Simulation summary

Calculations on FeRuTaZn (space group #216) with r²SCAN yield a plasma energy ħω_p of 2.00 eV, a root-mean-square Fermi velocity of 2.56 ×10⁵ m/s and a ρ_0 × λ of 36.8 ×10⁻¹⁶ Ω m².
Calculations on Bi₂FeLa₆ (space group #189) with r2SCAN+rVV10 yield a plasma energy ħω_p of 1.53 eV, a root-mean-square Fermi velocity of 1.48 ×10⁵ m/s, a ρ_0 × λ of 33.2 ×10⁻¹⁶ Ω m², a smallest intraband plasma frequency of 1.50 eV, a maximum plasma energy ħω_p of 1.59 eV and a ρ_0λ along the best axis of 31.1 ×10⁻¹⁶ Ω m².
Calculations on Ge₃S₂SeY₆ (space group #12) with r²SCAN yield a plasma energy ħω_p of 2.15 eV, a root-mean-square Fermi velocity of 5.26 ×10⁵ m/s, a ρ_0 × λ of 59.2 ×10⁻¹⁶ Ω m², a smallest intraband plasma frequency of 1.90 eV, a maximum plasma energy ħω_p of 2.33 eV and a ρ_0λ along the best axis of 50.8 ×10⁻¹⁶ Ω m².
Calculations on GaSiSr₂ (space group #38) with r²SCAN yield a plasma energy ħω_p of 2.18 eV, a root-mean-square Fermi velocity of 3.81 ×10⁵ m/s, a ρ_0 × λ of 40.5 ×10⁻¹⁶ Ω m², a smallest intraband plasma frequency of 0.96 eV, a maximum plasma energy ħω_p of 3.18 eV and a ρ_0λ along the best axis of 19.6 ×10⁻¹⁶ Ω m².
Calculations on BaIrTi (space group #129) with r²SCAN yield a plasma energy ħω_p of 2.26 eV, a root-mean-square Fermi velocity of 2.57 ×10⁵ m/s, a ρ_0 × λ of 25.8 ×10⁻¹⁶ Ω m², a smallest intraband plasma frequency of 1.09 eV, a maximum plasma energy ħω_p of 2.66 eV and a ρ_0λ along the best axis of 18.6 ×10⁻¹⁶ Ω m².
With r²SCAN, we obtain for B₂Ni₃V₂ (space group #65) a plasma energy ħω_p of 3.62 eV, a root-mean-square Fermi velocity of 2.47 ×10⁵ m/s, a ρ_0 × λ of 10.1 ×10⁻¹⁶ Ω m², a smallest intraband plasma frequency of 2.35 eV, a maximum plasma energy ħω_p of 4.14 eV and a ρ_0λ along the best axis of 7.71 ×10⁻¹⁶ Ω m².
With r2SCAN+rVV10, we obtain for Bi₂In₂Sn₃ (space group #58) a plasma energy ħω_p of 5.16 eV, a root-mean-square Fermi velocity of 7.83 ×10⁵ m/s, a ρ_0 × λ of 15.9 ×10⁻¹⁶ Ω m², a smallest intraband plasma frequency of 4.03 eV, a maximum plasma energy ħω_p of 6.39 eV and a ρ_0λ along the best axis of 11.2 ×10⁻¹⁶ Ω m².
Calculations on CoGaNiZr (space group #216) with r²SCAN yield a plasma energy ħω_p of 3.32 eV, a root-mean-square Fermi velocity of 5.95 ×10⁵ m/s, a ρ_0 × λ of 27.6 ×10⁻¹⁶ Ω m² and a current spin polarisation P of 100 %.
Calculations on V3Cr3B4 (space group Amm2) with r²SCAN yield a plasma energy ħω_p of 3.46 eV, a root-mean-square Fermi velocity of 3.27 ×10⁵ m/s, a ρ_0 × λ of 14.3 ×10⁻¹⁶ Ω m², a smallest intraband plasma frequency of 3.45 eV, a maximum plasma energy ħω_p of 3.49 eV and a ρ_0λ along the best axis of 12.4 ×10⁻¹⁶ Ω m².
Calculations on ordered Zr₀.₅Ti₀.₅Pd (space group #11) with r²SCAN yield a plasma energy ħω_p of 3.13 eV, a root-mean-square Fermi velocity of 2.85 ×10⁵ m/s, a ρ_0 × λ of 15.3 ×10⁻¹⁶ Ω m², a smallest intraband plasma frequency of 2.58 eV, a maximum plasma energy ħω_p of 3.91 eV and a ρ_0λ along the best axis of 10.1 ×10⁻¹⁶ Ω m².
Calculations on BaCa₂LaRh (space group #123) with r²SCAN yield a plasma energy ħω_p of 2.45 eV, a root-mean-square Fermi velocity of 3.21 ×10⁵ m/s, a ρ_0 × λ of 28.1 ×10⁻¹⁶ Ω m², a smallest intraband plasma frequency of 2.35 eV, a maximum plasma energy ħω_p of 2.66 eV and a ρ_0λ along the best axis of 25.5 ×10⁻¹⁶ Ω m².
Calculations on Ba2YPdO6 (space group Fm-3m) with r²SCAN yield a plasma energy ħω_p of 1.40 eV, a root-mean-square Fermi velocity of 1.46 ×10⁵ m/s, a ρ_0 × λ of 38.2 ×10⁻¹⁶ Ω m² and a current spin polarisation P of -100 %.
With r²SCAN, we obtain for AgAl₂Pd₂Sc (space group #164) a plasma energy ħω_p of 5.65 eV, a root-mean-square Fermi velocity of 6.97 ×10⁵ m/s, a ρ_0 × λ of 11.1 ×10⁻¹⁶ Ω m², a smallest intraband plasma frequency of 4.78 eV, a maximum plasma energy ħω_p of 6.04 eV and a ρ_0λ along the best axis of 9.91 ×10⁻¹⁶ Ω m².
With r²SCAN, we obtain for C₂CrY₂ (space group #12) a plasma energy ħω_p of 1.74 eV, a root-mean-square Fermi velocity of 2.08 ×10⁵ m/s, a ρ_0 × λ of 36.9 ×10⁻¹⁶ Ω m², a smallest intraband plasma frequency of 1.31 eV, a maximum plasma energy ħω_p of 2.20 eV and a ρ_0λ along the best axis of 23.5 ×10⁻¹⁶ Ω m².
Calculations on NdNi₂Sb₂ (space group #139) with r²SCAN yield a plasma energy ħω_p of 4.33 eV, a root-mean-square Fermi velocity of 6.44 ×10⁵ m/s, a ρ_0 × λ of 17.3 ×10⁻¹⁶ Ω m², a smallest intraband plasma frequency of 4.16 eV, a maximum plasma energy ħω_p of 4.65 eV and a ρ_0λ along the best axis of 15.1 ×10⁻¹⁶ Ω m².
With r²SCAN, we obtain for CuGa₂Ni₂ (space group #127) a plasma energy ħω_p of 4.97 eV, a root-mean-square Fermi velocity of 5.27 ×10⁵ m/s, a ρ_0 × λ of 11.6 ×10⁻¹⁶ Ω m², a smallest intraband plasma frequency of 4.67 eV, a maximum plasma energy ħω_p of 5.51 eV and a ρ_0λ along the best axis of 8.27 ×10⁻¹⁶ Ω m².
With r²SCAN, we obtain for Mg₉Rh₄Sc₁₁ (space group #65) a plasma energy ħω_p of 2.44 eV, a root-mean-square Fermi velocity of 2.48 ×10⁵ m/s, a ρ_0 × λ of 22.3 ×10⁻¹⁶ Ω m², a smallest intraband plasma frequency of 2.12 eV, a maximum plasma energy ħω_p of 2.85 eV and a ρ_0λ along the best axis of 17.8 ×10⁻¹⁶ Ω m².
Calculations on Ag₅CaZn₂ (space group #71) with r²SCAN yield a plasma energy ħω_p of 5.47 eV, a root-mean-square Fermi velocity of 8.01 ×10⁵ m/s, a ρ_0 × λ of 14.1 ×10⁻¹⁶ Ω m², a smallest intraband plasma frequency of 5.33 eV, a maximum plasma energy ħω_p of 5.73 eV and a ρ_0λ along the best axis of 13.5 ×10⁻¹⁶ Ω m².
Calculations on YZn11Al (space group C2/m) with r²SCAN yield a plasma energy ħω_p of 5.68 eV, a root-mean-square Fermi velocity of 9.48 ×10⁵ m/s, a ρ_0 × λ of 15.5 ×10⁻¹⁶ Ω m², a smallest intraband plasma frequency of 5.05 eV, a maximum plasma energy ħω_p of 6.67 eV and a ρ_0λ along the best axis of 11.6 ×10⁻¹⁶ Ω m².
With r²SCAN, we obtain for BiCa₂Pd₆Sb (space group #12) a plasma energy ħω_p of 3.57 eV, a root-mean-square Fermi velocity of 6.00 ×10⁵ m/s, a ρ_0 × λ of 25.6 ×10⁻¹⁶ Ω m², a smallest intraband plasma frequency of 2.38 eV, a maximum plasma energy ħω_p of 4.14 eV and a ρ_0λ along the best axis of 20.8 ×10⁻¹⁶ Ω m².
Calculations on HfIrTiZr (space group #44) with r²SCAN yield a plasma energy ħω_p of 3.70 eV, a root-mean-square Fermi velocity of 3.57 ×10⁵ m/s, a ρ_0 × λ of 14.0 ×10⁻¹⁶ Ω m², a smallest intraband plasma frequency of 2.61 eV, a maximum plasma energy ħω_p of 4.82 eV and a ρ_0λ along the best axis of 8.37 ×10⁻¹⁶ Ω m².
With r²SCAN, we obtain for FeRu3 (space group Pmm2) a plasma energy ħω_p of 4.16 eV, a root-mean-square Fermi velocity of 3.31 ×10⁵ m/s, a ρ_0 × λ of 10.5 ×10⁻¹⁶ Ω m², a smallest intraband plasma frequency of 3.56 eV, a maximum plasma energy ħω_p of 4.89 eV and a ρ_0λ along the best axis of 8.09 ×10⁻¹⁶ Ω m².
Calculations on Co₂SiZn (space group #225) with r²SCAN yield a plasma energy ħω_p of 4.80 eV, a root-mean-square Fermi velocity of 5.67 ×10⁵ m/s and a ρ_0 × λ of 13.0 ×10⁻¹⁶ Ω m².
With r²SCAN, we obtain for CoGeMn (space group #129) a plasma energy ħω_p of 2.62 eV, a root-mean-square Fermi velocity of 2.72 ×10⁵ m/s, a ρ_0 × λ of 24.3 ×10⁻¹⁶ Ω m², a smallest intraband plasma frequency of 1.30 eV, a maximum plasma energy ħω_p of 3.08 eV and a ρ_0λ along the best axis of 19.0 ×10⁻¹⁶ Ω m².